r2SCAN gives ordered In$_{0.8}$Ga$_{0.2}$N [P2$_{1}$] an optical dielectric constant calculated with r2SCAN of 8.82.
r²SCAN+rVV10 gives In(001)/monolayer Sb$_{2}$Te$_{3}$ a work per unit area to rigidly separate the interface of 0.432 J m⁻², an interlayer distance of 3.05 Å, a contact work function of 4.09 eV and a vacuum-level shift ΔE$_{vac}$ upon sheet adsorption of 0.162 eV.
r²SCAN+rVV10 with HSE06 band edges predicts that Tl(0001)/monolayer WS$_{2}$ (remark: this method failed a lab check: a barrier's change between two contacts, against spectra) has a Schottky barrier height for electrons of 0.283 eV and a Schottky barrier height for holes of 1.78 eV.
dielectric-dependent PBE0 predicts that the 4H-SiC–Ti$_{2}$Y$_{2}$O$_{7}$ interface (remark: a learned potential made the glass) has a calculated band gap of the dielectric of 5.22 eV.
r²SCAN+rVV10 predicts that the W(110)–In$_{2}$O$_{3}$(0001) (corundum type) interface has an interfacial distance of 1.92 Å.
r2SCAN predicts that InGaAs$_{2}$(110) covered by V$_{3}$Si has a specific interface energy γ$_{i}$ of 0.878 J m⁻².
r²SCAN+rVV10 with HSE06 band edges gives Fm-3m NaF(100) deposited on P2$_{1}$3 RuSi(110), fit 2 a valence-band offset (film minus the substrate) of -4.97 eV and a conduction-band offset (film minus the substrate) of 3.17 eV.
r²SCAN+rVV10 gives Fm-3m MgO(100) on P-3m1 Hf2N2S(0001) an interfacial work of separation of 1.20 J m⁻², a shortest interatomic distance across the interface of 2.17 Å and a potential step due to the interface dipole of -1.85 eV.
r²SCAN+rVV10 gives I41/amd TiO2(101) on Ama2 Sr2SnS4(100) an interfacial work of separation of 0.620 J m⁻², a shortest interatomic distance across the interface of 2.43 Å and a potential step due to the interface dipole of 1.13 eV.
r²SCAN+rVV10 gives Fm-3m Xe(111) on P63mc CdSe(0001)A an interfacial work of separation of 0.200 J m⁻², a shortest interatomic distance across the interface of 4.17 Å and a potential step due to the interface dipole of -0.204 eV.
r²SCAN+rVV10 predicts that Pnma CaZrO3(001) on Pnma LaScO3(001) has an interfacial work of separation of 3.04 J m⁻², a shortest interatomic distance across the interface of 2.09 Å and a potential step due to the interface dipole of 0.0632 eV.
r²SCAN+rVV10 gives I4mm Pb$_{2}$ZrTiO$_{6}$(110) [perovskite (100)]/Pm-3m BaSnO$_{3}$(100) an interfacial work of separation of 2.67 J m⁻², a shortest interatomic distance across the interface of 1.97 Å and a potential step due to the interface dipole of 1.82 eV.
r²SCAN+rVV10 gives I4/mmm In(101)/Pnma TaVO$_{5}$(100) (remark: this method failed a lab check: work of separation) an interfacial work of separation of 0.371 J m⁻².
r²SCAN+rVV10 gives P-6m2 MoP(10-11)/C2/m HgCdO$_{2}$(11-1) (remark: this method failed a lab check: work of separation) an interfacial work of separation of 2.19 J m⁻².
r²SCAN+rVV10 with HSE06 band edges predicts that Fm-3m MgO(100) deposited on Pm-3m KMnF$_{3}$(100) has a valence-band offset (film minus the substrate) of -0.433 eV and a conduction-band offset (film minus the substrate) of 1.18 eV.
r²SCAN+rVV10 predicts that P-6m2 TaN(11-20) on P63mc GaN(11-20) has a shortest interatomic distance across the interface of 2.10 Å and a potential step due to the interface dipole of 0.249 eV.
r²SCAN+rVV10 gives P-3m1 CaI$_{2}$(0001)/P2$_{1}$/m In$_{6}$S$_{7}$(001) an interfacial work of separation of 0.159 J m⁻², a shortest interatomic distance across the interface of 3.64 Å and a potential step due to the interface dipole of -0.133 eV.
r²SCAN+rVV10 gives Ia-3 Sc$_{2}$O$_{3}$(100)/P6$_{3}$mc CdS(11-20) an interfacial work of separation of 1.02 J m⁻², a shortest interatomic distance across the interface of 2.10 Å and a potential step due to the interface dipole of -1.26 eV.
r²SCAN+rVV10 with HSE06 band edges predicts that Pmn21 AgCu2PS4(010) on P3121 Te(10-10) has a valence-band offset (film minus the substrate) of -0.776 eV and a conduction-band offset (film minus the substrate) of 1.31 eV.
r²SCAN+rVV10 gives B6P [R-3m] an E$_{form}$ of -0.33 eV/atom. In the lab, it shows a formation enthalpy of -129.7 kJ/mol (298 K, from white phosphorus; uncertainty up to 25 kcal/mol; assumed Debye temperature used, vapour equilibrium).
HSE06 + spin-orbit coupling gives the GaSb/InP0.9375As0.0625 heterojunction, (110) orientation, at the in-plane lattice constant of InP0.9375As0.0625 a conduction-band offset (second layer minus the first layer) of -0.385 eV, a valence-band offset (first layer minus the second layer) of 1.27 eV, a calculated band gap E$_{g}$ of the first layer of 0.416 eV and a calculated band gap E$_{g}$ of the second layer of 1.30 eV.
r2SCAN gives Ge$_{2}$LiN$_{3}$ [Cmc2$_{1}$] a D$_{calc}$ of 4.83 g/cm³, an energy relative to competing phases of -121 meV per atom and a cohesive energy E$_{c}$ of 4.38 eV/atom.
r²SCAN with HSE06 band edges predicts that Hf3Si2 on InAs(110) (remark: this method failed a lab check: a barrier's change between two contacts on one III–V crystal; this method failed a lab check: a barrier's change between two nitrides or other such compounds on Si or Ge) has a Schottky barrier height for electrons of -0.461 eV and a Schottky barrier height for holes of 0.710 eV.
r²SCAN+rVV10 predicts that P63/mmc Ti2AlN(0001) on Fd-3m Ge(111) has a shortest interatomic distance across the interface of 2.55 Å and a potential step due to the interface dipole of -0.000340 eV.